formula & symmetry & functional & result \\
\hline
SrCAs$_{2}$ & No. 166 & PBEsol & elastic constant C44 -1.38 GPa \\
BSeF & No. 156 & RPA@r²SCAN & formation energy -1.39 eV per atom \\